Calculated properties

r2SCAN run on Ba2LaTaO6 (space group C2/m), Cl_{O} center (4-fold site), 1 out of 24 finished: lattice constant a = 10.64 Å, lattice constant b = 6.241 Å, c-axis length = 6.174 Å, avg. dopant–NN distance = 2.579 Å, atomic volume change ΔΩ/Ω_0 = 2.020 %
r2SCAN run on NbMo3 (space group P4/mmm) finished: lattice constant a = 4.504 Å, c-axis length = 3.184 Å